Simulation summary

Q: What does r²SCAN give for tetragonal Pb4STe2Se (No. 139) (remark: doubtful: the cell and its end members may not have kept one structure)?
A: The E_mix (ref. Pb4STe3 and Pb4SSe3, both P4/mmm) is 11.3 meV/atom.

Task: estimate the PBEsol result for a substitutional hafnium impurity at the calcium site in monoclinic ordered Ba0.5Sr0.25Ca0.25 (No. 8) (1/9 substitution) (remark: doubtful: a missing or small moment may come from starting with too little spin, or none).
Answer: ΔE_sub 2.68 eV